Simulation summary

Q: What does r²SCAN give for Gd3IrGa2AlGe2 (#38)?
A: The states at the Fermi level per eV per atom of its element (Gd 5d) is 0.40, the states at the Fermi level per eV per atom of its element (Gd 4f) is 0.034, the states at the Fermi level per eV per atom of its element (Ir 5d) is 0.14, the states at the Fermi level per eV per atom of its element (Ga 4s) is 0.010, the states at the Fermi level per eV per atom of its element (Ga 4p) is 0.11 and the states at the Fermi level per eV per atom of its element (Al 3p) is 0.090.

Task: estimate the GW (G₀W₀@r2SCAN) result for Ba3P2S8 (#164).
Answer: calculated least direct gap 3.73 eV, quasiparticle weight at valence top 0.78, quasiparticle weight at conduction bottom 0.81, calculated band gap with spin-orbit coupling 3.73 eV and calculated least direct gap with spin-orbit coupling 3.73 eV